ZnRh₂Mg₂ (P4/mbm), Mgᵢ⁰, 40-atom cell, from the pure elements
functional: r²SCAN
ΔEf: -0.2 eV